Computed values

LC-ωPBE-D3(BJ)/SMD//B3LYP-D4 with no outer waters gives the aqueous conversion of [MoO2F2(OH)]⁻ (distorted trigonal bipyramidal, singlet) to [MoO2F2(OH)(H2O)]⁻ (octahedral, singlet) (water in the balanced reaction taken as liquid) (remark: not checked against measurements) a standard Gibbs energy change at 25 °C of 7.9 kJ mol⁻¹.